Crystal, System, Functional, Remark, ΔEB(Ru 3d5/2) relative to the substrate line [eV]
clean (110)-oriented RuAl surface, "surface Ru atom (bonded to 6 Al and 4 Ru, and to C and O of the adsorbate; 0.1 Å above the adsorbate-free surface's top heavy atom; one of 3 alike) beside intact adsorbed Mo(CO)6, surface coverage 1.00 nm⁻²", RPBE ΔSCF on r2SCAN+rVV10 geometries, "its lab check passed, but had no case like this; at best metastable, as a reacted form is lower", 0.26